{"compound": "gaseous AlHF2", "method": "rev-vdW-DF2//r2SCAN+rVV10", "remark": "only r2SCAN+rVV10 has a lab check's verdict", "dimer formation energy from two monomers per dimer, negative if bound [eV]": -1.81}